ordered InP₀.₅As₀.₅ (R3̄m) / PET-OMat-S+D3(BJ) (machine-learned potential) / lowest optical phonon frequency at Γ (imaginary shown as negative) 31.63 1/cm